Calculated properties

Cd2 La1 N4 Ta1 in I-4m2 by PBE -> V/N 14.5 Å^3/atom
C14 HfFe2 in P63/mmc, +1.5% uniaxial strain along [0001] by PBE -> average Poisson strain -0.386 %